DFT results

| crystal | space group | system | functional | remark | result |
|---|---|---|---|---|---|
| SrMgPtGa2 (100) surface | Imm2, No. 44 | t_film = 8.7 Å | LDA | - | density of electronic states g(E) within roughly 0.2 eV on either side of the Fermi level 0.664 states/eV per atom |
| Y3ScAl4 (110) surface | P4/mmm, No. 123 | t_film = 4.9 Å | PBEsol | - | density of electronic states g(E) within roughly 0.2 eV on either side of the Fermi level 0.725 states/eV per atom |
| Hf2Ti2C3N (11-20) surface | R-3m, No. 166 | t_film = 4.7 Å | r2SCAN | - | density of electronic states g(E) within roughly 0.2 eV on either side of the Fermi level 0.352 states/eV per atom |
| Hf4AlC2Se (11-20) surface | P-6m2, No. 187 | t_film = 8.3 Å | HSE06 | - | density of electronic states g(E) within roughly 0.2 eV on either side of the Fermi level 0.379 states/eV per atom |
| Mg3Pd | P63/mmc | (11-20) surface, 6.9 Å film | HSE06 | - | density of electronic states g(E) within roughly 0.2 eV on either side of the Fermi level 0.393 states/eV per atom |
| Rb2NbCl6 (111) surface | Fm-3m, No. 225 | t_film = 17.2 Å | r2SCAN+SOC | - | density of electronic states g(E) within roughly 0.2 eV on either side of the Fermi level 1.161 states/eV per atom |
| MnPt2Ni9 | - | thin film exposing the (0001) face, approx. thickness: 12 Å, orientation: {111} (parent cubic basis), substitution: Fe for outermost Ni | r2SCAN | - | density of electronic states g(E) within roughly 0.2 eV on either side of the Fermi level 0.669 states/eV per atom; spin polarization P close to the Fermi level -67.19 %; maximum site-projected spin moment 3.725 Bohr magnetons |
| Sc2NiIn2Sn4 (100) surface | Cmmm, No. 65 | t_film = 4.2 Å | LDA | - | density of electronic states g(E) within roughly 0.2 eV on either side of the Fermi level 0.654 states/eV per atom |
| ScTi3 | Pmmn, No. 59 | - | LDA | - | density of electronic states g(E) within roughly 0.2 eV on either side of the Fermi level 1.092 states/eV per atom |
| ZrPd4Zn5 (110) surface | P4/mmm, No. 123 | t_film = 6.5 Å | HSE12s | doubtful | density of electronic states g(E) within roughly 0.2 eV on either side of the Fermi level 0.299 states/eV per atom |
| Ir2ZnAl | - | thin film exposing the (110) face, thickness ~13 Å, Cu replacing the outermost Ir atoms | vdW-DF-C09 | doubtful | density of electronic states g(E) within roughly 0.2 eV on either side of the Fermi level 0.306 states/eV per atom |
| scandium digermanide (100) surface | Cmcm, No. 63 | t_film = 3.9 Å | optB86b-vdW | - | density of electronic states g(E) within roughly 0.2 eV on either side of the Fermi level 0.933 states/eV per atom |
| Ti3VC2Sb2 (11-20) surface | P3m1, No. 156 | t_film = 8.0 Å | HSE06 | - | density of electronic states g(E) within roughly 0.2 eV on either side of the Fermi level 0.272 states/eV per atom |
| RhCuSe4 (100) surface | P2/m, No. 10 | t_film = 4.8 Å | PBEsol | - | density of electronic states g(E) within roughly 0.2 eV on either side of the Fermi level 0.707 states/eV per atom |
| TaWMo2 (110) surface | P4/mmm, No. 123 | t_film = 9.0 Å | r2SCAN | - | density of electronic states g(E) within roughly 0.2 eV on either side of the Fermi level 0.720 states/eV per atom |
| Ge5Si3C2 | Imm2 | (100) surface, 7.2 Å film | HSE06 | - | density of electronic states g(E) within roughly 0.2 eV on either side of the Fermi level 0.186 states/eV per atom |
| Ta2AgAl3 (10-10) surface | P6_3/mmc, No. 194 | t_film = 13.4 Å | r2SCAN | - | density of electronic states g(E) within roughly 0.2 eV on either side of the Fermi level 0.328 states/eV per atom |
| Pt5In | - | thin film exposing the (010) face, approx. thickness: 8 Å, orientation: {110} (parent cubic basis), substitution: Rh for outermost Pt | PBEsol | - | density of electronic states g(E) within roughly 0.2 eV on either side of the Fermi level 1.539 states/eV per atom; spin polarization P close to the Fermi level -1.03 %; maximum site-projected spin moment 0.081 Bohr magnetons |
| Ru2CoCuAl2 (110) surface | P4/mmm, No. 123 | t_film = 8.2 Å | HSE06 | - | density of electronic states g(E) within roughly 0.2 eV on either side of the Fermi level 0.398 states/eV per atom |
| Hf2PdCu2 (101) surface | P4/mbm, No. 127 | t_film = 12.3 Å | HSE06 | - | density of electronic states g(E) within roughly 0.2 eV on either side of the Fermi level 0.585 states/eV per atom |
| Ti4VN4 | I4/m, No. 87 | - | vdW-DF-C09 | - | density of electronic states g(E) within roughly 0.2 eV on either side of the Fermi level 0.468 states/eV per atom |
| Ta2NbAl2 | P4/mbm, No. 127 | - | r2SCAN+SOC | - | density of electronic states g(E) within roughly 0.2 eV on either side of the Fermi level 0.325 states/eV per atom |
| CaPtGa2 | - | thin film exposing the (010) face, thickness ~10 Å, Ba replacing the outermost Ca atoms | HISS | doubtful | density of electronic states g(E) within roughly 0.2 eV on either side of the Fermi level 0.343 states/eV per atom |
| Ti3InN | C2/m | (010) surface, 6.2 Å film | vdW-DF-cx | - | density of electronic states g(E) within roughly 0.2 eV on either side of the Fermi level 0.987 states/eV per atom |
| MnP-type platinum monogermanide (110) surface | - | t_film = 9.4 Å | r2SCAN+SOC | - | density of electronic states g(E) within roughly 0.2 eV on either side of the Fermi level 0.408 states/eV per atom |
| lithium | - | thin film exposing the (0001) face, ≈15-Å-thick layer | HSE06 | - | density of electronic states g(E) within roughly 0.2 eV on either side of the Fermi level 0.418 states/eV per atom |
| Li2NiO2 | - | thin film exposing the (0001) face, thickness ~10 Å, Ag replacing the outermost Li atoms | PBEsol | - | density of electronic states g(E) within roughly 0.2 eV on either side of the Fermi level 0.545 states/eV per atom; spin polarization P close to the Fermi level 53.05 %; maximum site-projected spin moment 1.226 Bohr magnetons |
| HfFeGe (001) surface | I4/mmm, No. 139 | t_film = 6.6 Å | r2SCAN | - | density of electronic states g(E) within roughly 0.2 eV on either side of the Fermi level 0.519 states/eV per atom; spin polarization P close to the Fermi level -12.27 %; maximum site-projected spin moment 2.607 Bohr magnetons |
| Ti3Fe2Ga | P4/mmm, No. 123 | - | PBEsol | - | density of electronic states g(E) within roughly 0.2 eV on either side of the Fermi level 0.683 states/eV per atom; Voigt–Reuss–Hill shear modulus 71.87 GPa; E_VRH 189.1 GPa; elastic stiffness c11 302.9 GPa; elastic stiffness c12 82.11 GPa; elastic stiffness c13 145.6 GPa |
| Ca4Pd2N (100) surface | I4/mmm, No. 139 | t_film = 9.3 Å | PBEsol | doubtful: the k-mesh, or the interpolation on it, may be too coarse | density of electronic states g(E) within roughly 0.2 eV on either side of the Fermi level 0.374 states/eV per atom |
| Zr2CoSi | Pmc2_1, No. 26 | - | r2SCAN | - | density of electronic states g(E) within roughly 0.2 eV on either side of the Fermi level 0.902 states/eV per atom |
| Ru3CoNiAl5 | P4mm, No. 99 | - | HSE06 | - | density of electronic states g(E) within roughly 0.2 eV on either side of the Fermi level 0.312 states/eV per atom |